Computed values

According to vdW-DF3-opt2, In2 La1 Pd1 Si1 [Imm2] has a calculated band gap E_g of 0.00 eV. According to r2SCAN-L, RuSeF [P3m1] has a calculated band gap E_g of 0.00 eV. According to HSE06 hybrid DFT, Ag2 Ca1 Ge1 S4 [I222] has a calculated band gap E_g of 1.27 eV. At the evGW0@r2SCAN level, ordered Cd₀.₇₅Zn₀.₂₅S₀.₇₅Te₀.₂₅ [R3m] shows a calculated band gap E_g of 1.79 eV. At the GGA-PBEsol level, Au1 Li2 Si1 [F4̄3m] shows a calculated band gap E_g of 0.00 eV. At the LAK level, Mo1 Nb1 Pd1 [P4/nmm] (+2% biaxial strain in the (001) plane) shows a calculated band gap E_g of 0.00 eV. At the HISS level, Au1 Bi3 Cu2 Sr6 [Immm] (on the lattice of Ca6Cu2AuBi3) shows a calculated band gap E_g of 0.26 eV. According to N12-SX, Ba1 Cd2 O3 [P3̄m1] has a calculated band gap E_g of 2.17 eV. At the HISS level, Hf2 S4 Se2 Ti1 [P3m1] shows a calculated band gap E_g of 1.18 eV. According to HSE12s+SOC, Pd3PtPb4 [Pm] has a calculated band gap E_g of 0.00 eV. At the HSE06 hybrid DFT level, Eu1 La1 Po2 [P4/mmm] shows a calculated band gap E_g of 0.00 eV. According to HSE06 hybrid DFT, Ag1 Au1 Ca2 Co2 Ge4 [C222] (remark: not the ground state) has a calculated band gap E_g of 0.00 eV.